Computed values

At the DFT (r2SCAN) level, a normally bonded Si-Si pair close to the interface in SiO2-on-Si(001) model 2 (0.7 Å deep in the Si from interface 1, site with 1 O and 3 Si bonds) (remark: one site in one model; shallow levels aren't counted) shows a q for all EF within the Si band gap of 0.00 e.